Calculated properties

When a (101)-oriented surface of Ga$_{2}$TeSe$_{2}$ (I4$_{1}$md, tetragonal) (a half-occupied layer of Ga termination above Te, from the bulk band edges) is calculated with HSE06, the electron affinity χ is 3.6 eV.
When the (110) surface of NiSb2O4 (P42/mbc) (ending in O over Sb and O, from the bulk band edges) is calculated with r2SCAN+U, the electron affinity χ is 4.2 eV.